DFT results

Compound & Case & Theory & Electron band mass [m0] & experimental value \\
\hline
gallium nitride & (0001) plane strained biaxially by +2% & r2SCAN & 0.17 & unstrained GaN (P63mc): electron mass 0.2 m_e \\